Calculated properties

We ran rev-vdW-DF2 on Al(Me-amd)Cl adsorbed on Al/Co-terminated CoAl(110) (Me-amd: N,N'-dimethylacetamidinate) and found that its C-C bond length of the adsorbed species is 1.49 Å and its aluminum–chlorine bond length in the adsorbate is 2.29 Å.